Computed values

| formula | symmetry | case | functional | remark | quadrupolar coupling constant of ⁹¹Zr [MHz] |
|---|---|---|---|---|---|
| monoclinic ZrO2 | P21/c, #14 | Zr_i defect, charge +3, spin 1/2, about C1 symmetry, nucleus: Zr with 7 O at 2.03 to 2.38 Å and 1 Zr at 2.57 Å, part of the defect and with the most spin | r²SCAN on HSE06 geometries | not checked against measurements | -70.7 |